DFT results

We ran HSE06-D3//r2SCAN+rVV10 on acetylacetone (enol) adsorbed on hydroxylated monoclinic HfO2(-111), with 2.3 terminal OH, 2.3 bridging OH and 2.3 H2O per nm² (coverage 0.76 per nm², reacted: split into C5H7O2 (on Hf) and H (on O), 1 O-H bond opened) (remark: not checked against measurements; other products may be lower) and found that its reactive adsorption energy from the gas (negative if exothermic) is -1.52 eV.

We ran RPBE-D3//r2SCAN+rVV10 on AlMe3 adsorbed on fluorinated rutile SnO2(110), with 4.7 terminal F and 4.7 bridging F per nm² (coverage 0.78 per nm², reacted: its Al on 2 F, rearranged, and in the adsorbate 1 Al-C bond opened and 1 C-C bond formed) (remark: not checked against measurements; electrons probably enter the slab's conduction band, so it's sensitive to the cell and method; depends on the slab's thickness; counts from the monomer, though the vapour can be largely dimers) and found that its reactive adsorption energy from the gas (negative if exothermic) is -4.05 eV.

When H$_2$S adsorbed at the bare (0001) face of α-Al$_2$O$_3$ (coverage 0.73 per nm², reacted: split into SH (on Al) and H (on O), 1 S-H bond opened) is calculated with ωB97M-V//r2SCAN+rVV10 (remark: not checked against measurements; other products may be lower), the reactive adsorption energy from the gas (negative if exothermic) is -1.57 eV.

We ran ωB97M-V//r2SCAN+rVV10 on SiH3(NMe2) adsorbed on bare β-Si3N4(0001) (coverage 0.67 per nm², reacted: split into SiC2H8N (on N and Si) and H (on Si), 1 Si-H bond opened) (remark: not checked against measurements; the surface is metastable, as it has a lower form; other products may be lower) and found that its reactive adsorption energy from the gas (negative if exothermic) is -5.82 eV.

We ran ωB97M-V//r2SCAN+rVV10 on atomic N adsorbed on 4H-SiC(0001), with one H on each top Si atom (coverage 1.02 per nm², reacted: NH (with H from the surface, on Si)) (remark: not checked against measurements; other products may be lower) and found that its reactive adsorption energy from the gas (negative if exothermic) is -3.62 eV.

We ran r2SCAN+rVV10 on 3-hexyne adsorbed on Co(0001), with a full layer of H in fcc hollows (coverage 1.19 per nm², reacted: C6H12 (with H2 from the surface, unbound)) (remark: not checked against measurements; other products may be lower) and found that its reactive adsorption energy from the gas (negative if exothermic) is -2.05 eV.

We ran r2SCAN+rVV10 on SiH2 adsorbed on Si(100)-(2×1), with one Cl on each dimer atom (coverage 0.85 per nm², reacted: SiH2Cl (with Cl from the surface, on Si)) (remark: not checked against measurements; other products may be lower) and found that its reactive adsorption energy from the gas (negative if exothermic) is -2.97 eV.

When AlHMe2 adsorbed on hydroxylated anatase TiO2(001), with 4.7 terminal OH per nm² (coverage 0.78 per nm², reacted: split into AlCH3 (on O) and CH4 (unbound), 1 Al-H and 1 Al-C bonds opened and 1 C-H bond formed) is calculated with r2SCAN+rVV10 (remark: not checked against measurements; electrons probably enter the slab's conduction band, so it's sensitive to the cell and method; the real surface's reconstruction is left out; counts from the monomer, though the vapour can be largely dimers; other products may be lower), the reactive adsorption energy from the gas (negative if exothermic) is -2.86 eV.

We ran RPBE-D3//r2SCAN+rVV10 on EtSH adsorbed on bare bixbyite Y2O3(111) (coverage 0.52 per nm², reacted: split into C2H5S (on Y) and H (on O), 1 S-H bond opened) (remark: not checked against measurements; other products may be lower) and found that its reactive adsorption energy from the gas (negative if exothermic) is -2.32 eV.

When GeH4 adsorbed on bare TiN(111), ending in Ti (coverage 1.08 per nm², reacted: split into GeH (on Ti) and 3 × H (on Ti), 3 Ge-H bonds opened) is calculated with vdW-DF2 (remark: the same calculation in r2SCAN+rVV10 missed its lab check), the reactive adsorption energy from the gas (negative if exothermic) is -5.75 eV.

We ran r2SCAN+rVV10 on acetic acid adsorbed on α-cristobalite SiO2(101) with 2.4 OSiMe3 and 2.4 OH per nm² (coverage 0.61 per nm², reacted: C3H7O2 (with CH3 from the surface, on Si)) (remark: not checked against measurements; one of several forms of this termination; other products may be lower) and found that its reactive adsorption energy from the gas (negative if exothermic) is -1.23 eV.

We ran RPBE-D3//r2SCAN+rVV10 on SiBr$_4$ adsorbed on the clean, buckled-dimer Ge(100)-p(2×2) surface (coverage 0.78 per nm², reacted: split into SiBr3 (on Ge) and Br (on Ge), 1 Br-Si bond opened) (remark: the same calculation in r2SCAN+rVV10 missed its lab check; other products may be lower) and found that its reactive adsorption energy from the gas (negative if exothermic) is -1.93 eV.